Neutral v$_\text{Si}$ (site 1 of 4) in monoclinic ordered Sn$_{0.2}$Si$_{0.8}$C (space group Cm, #8) (30-atom cell, from the pure elements) was studied in DFT (PBEsol), where its formation energy equals 8.12 eV.

Within DFT (PBEsol), neutral v$_\text{Ru}$ in cubic AgAlRhRu (space group F$\bar{4}$3m, #216) (32-atom cell, from the pure elements) (remark: doubtful: it includes the strain energy of another functional's geometry) is found to have a formation energy of -0.41 eV.

Neutral v$_\text{Ge}$ (site 1 of 2) in orthorhombic ordered Ge$_{0.375}$Si$_{0.625}$ (space group Amm2, #38) (under +4.5% of biaxial strain in the (001) plane, 32-atom cell, Ge-rich) was studied in PET-OMat-S (machine-learned potential), where its formation energy equals 3.50 eV.

Neutral Cu$_\text{i}$ in trigonal Se (space group P3$_1$21, #152) (27-atom cell, from the pure elements) was studied in PBE+D3(BJ) (remark: doubtful: it includes the strain energy of another functional's geometry), where its formation energy equals 1.61 eV.

Within MACE-MPA-0 (machine-learned potential), neutral Ni$_\text{Ge}$ (next to 4 Hf, 4 Ni and 1 Pd) in tetragonal Ge$_2$HfNi$_2$Pd (space group P4mm, #99) (24-atom cell, from the pure elements) is found to have a formation energy of 0.64 eV.

A neutral Cr vacancy in O3-type NaCrS2 (space group R-3m) (28-atom cell, from the pure elements) was studied in optB88-vdW (remark: doubtful: it includes the strain energy of another functional's geometry), where its formation energy equals 3.68 eV.

Neutral v$_\text{Se}$ (site 1 of 3) in trigonal SSe$_3$TaW (space group P3m1, #156) (24-atom cell, from the pure elements) was studied in DFT (LDA) (remark: doubtful: it includes the strain energy of another functional's geometry), where its formation energy equals 2.85 eV.

Within DFT (PBE), a neutral N interstitial in In5BN6 (space group Cm) (36-atom cell, from the pure elements) is found to have a formation energy of 2.10 eV.

Within DFT (r2SCAN), neutral v$_\text{Ge}$ (site 6 of 11) in trigonal Ge$_{11}$Si (space group P3m1, #156) (48-atom cell, Si-rich) (remark: doubtful: it includes the strain energy of another functional's geometry) is found to have a formation energy of 3.50 eV.

Within DFT (PBE), neutral v$_\text{Hf}$ in orthorhombic CrHfN$_3$Ti (space group Imm2, #44) (30-atom cell, from the pure elements) (remark: doubtful) is found to have a formation energy of 2.62 eV.

Within DFT (PBEsol), neutral v$_\text{Si}$ (site 5 of 6) in monoclinic C$_3$GeSi$_6$ (space group Cm, #8) (30-atom cell, from the pure elements) is found to have a formation energy of 1.25 eV.

Neutral Al$_\text{i}$ in orthorhombic AlGaInP$_3$ (space group Imm2, #44) (30-atom cell, from the pure elements) was studied in PET-OMAD-S+D3(BJ) (machine-learned potential), where its formation energy equals 2.15 eV.

A neutral S vacancy (site 1 of 4) in MoW3S8 (space group Imm2) (24-atom cell, from the pure elements) was studied in DFT (LDA) (remark: doubtful: it includes the strain energy of another functional's geometry), where its formation energy equals 4.02 eV.

Within PET-OMat-S (machine-learned potential), neutral v$_\text{Na}$ in monoclinic NaO$_4$Re (space group C2/c, #15) (24-atom cell, from the pure elements) is found to have a formation energy of 4.68 eV.

Within SevenNet-0+D3(BJ) (machine-learned potential), neutral v$_\text{Li}$ (2-fold site) in alpha-Li$_3$N (32-atom cell, N-rich) is found to have a formation energy of 1.81 eV.

Neutral v$_\text{Ga}$ (site 6 of 7) in triclinic ordered In$_{0.125}$Ga$_{0.875}$As (space group P1, #1) (32-atom cell, from the pure elements) was studied in DFT (r2SCAN) (remark: doubtful: it includes the strain energy of another functional's geometry), where its formation energy equals 3.59 eV.

Within TPSS, neutral v$_\text{O}$ (site 2 of 2) in rhombohedral InO$_3$Y (space group R32, #155) (30-atom cell, from the pure elements) (remark: doubtful: it includes the strain energy of another functional's geometry) is found to have a formation energy of 4.29 eV.

Neutral Va$_\text{Si}$ in cubic PtSiV$_6$ (space group Pm$\bar{3}$, #200) (32-atom cell, from the pure elements) was studied in DFT (PBE), where its formation energy equals 4.21 eV.

A neutral H vacancy in LiH (space group R-3m) (under -2.4% of biaxial strain in the (111) plane, 54-atom cell, H-rich) was studied in r2SCAN+rVV10 (remark: doubtful: it includes the strain energy of another functional's geometry), where its formation energy equals 1.58 eV.

Neutral Si$_\text{i}$ in β-tin Si (space group I4$_1$/amd, #141) (32-atom cell, from the pure elements) was studied in PET-OMat-S (machine-learned potential), where its formation energy equals 1.46 eV.

Neutral Va$_\text{O}$ (next to 1 Hf, 1 Ti and 1 V) in orthorhombic HfO$_8$Ti$_2$V (space group Cmmm, #65) (24-atom cell, from the pure elements) was studied in DFT (LDA), where its formation energy equals 5.52 eV.

A neutral N interstitial in Sc3AlIn2N6 (space group P31m) (36-atom cell, from the pure elements) was studied in RPBE (remark: doubtful: it includes the strain energy of another functional's geometry), where its formation energy equals 3.83 eV.

Within AM05, neutral In$_\text{i}$ in rock-salt InTe (32-atom cell, In-rich) (remark: doubtful: it includes the strain energy of another functional's geometry) is found to have a formation energy of 2.17 eV.

Within DFT (PBE), neutral v$_\text{Mg}$ in B1 MgS (54-atom cell, Mg-rich) (remark: doubtful) is found to have a formation energy of 5.23 eV.

A neutral O vacancy (site 8 of 8) in CdZnAl4O8 (space group Cm) (28-atom cell, from the pure elements) was studied in MACE-MPA-0 (machine-learned potential), where its formation energy equals 3.03 eV.

Within DFT (PBE), neutral v$_\text{Al}$ in rhombohedral ordered Ga$_{1.5}$Al$_{0.5}$O$_3$ (space group R3, #146) (40-atom cell, from the pure elements) is found to have a formation energy of 11.76 eV.

Neutral v$_\text{S}$ (3-fold site) in hexagonal Be$_3$Na$_2$S$_4$ (space group P$\bar{6}$m2, #187) (27-atom cell, from the pure elements) was studied in DFT (PBEsol), where its formation energy equals 5.20 eV.

Within DFT (LDA), neutral v$_\text{N}$ (next to 2 In and 4 Y) in tetragonal In$_2$N$_4$ScY (space group P4/mmm, #123) (32-atom cell, from the pure elements) (remark: doubtful: it includes the strain energy of another functional's geometry) is found to have a formation energy of 3.02 eV.

Neutral In$_\text{Ga}$ (site 1 of 2) in rhombohedral AlGa$_2$InO$_6$ (space group R3, #146) (40-atom cell, from the pure elements) was studied in PBE+D3(BJ) (remark: doubtful: it includes the strain energy of another functional's geometry), where its formation energy equals 1.32 eV.

Neutral v$_\text{Sn}$ in rhombohedral BiSbSe$_4$Sn (space group R3m, #160) (28-atom cell, from the pure elements) was studied in rev-vdW-DF2, where its formation energy equals 2.05 eV.

Neutral Ge$_\text{i}$ in monoclinic Ge$_7$Si$_5$ (space group Cm, #8) (36-atom cell, Ge-rich) was studied in PET-OMat-S (machine-learned potential), where its formation energy equals 3.41 eV.

Within DFT (LDA), neutral Ga$_\text{P}$ in hexagonal CaGa$_2$P$_2$ (space group P6$_3$/mmc, #194) (30-atom cell, from the pure elements) (remark: doubtful: it includes the strain energy of another functional's geometry) is found to have a formation energy of 1.90 eV.